First-principles data

## ordered ZnSe0.75S0.25 [P-43m, No. 215], temperature: 600, bands: hse06, doping: 19
Boltzmann transport at a constant relaxation time (r²SCAN's bands fitted to HSE06's, with spin-orbit coupling) results
CRTA Seebeck coefficient α at nh = 10¹⁹ cm⁻³ and T = 600 K: 409 μV/K
hole conductivity effective mass at 600 K and a carrier concentration of 10¹⁹ cm⁻³: 0.75 m_0
Fermi surface complexity factor at a hole concentration of 10¹⁹ cm⁻³ and 600 K: 2.0
p-type power factor maximised over carrier concentration at 600 K for a 10 fs scattering time: 26.9 μW/(cm K²)
doping-optimized p-type power factor along the most favorable axis at 600 K for a 10 fs scattering time: 26.9 μW/(cm K²)
peak σS² along the most favourable axis relative to σS² along the least favourable axis at equal p-type doping (600 K): 1.0

## CaCu2S2 [P-3m1]
an optimally tuned hybrid with spin-orbit coupling results
theoretical band gap: 2.71 eV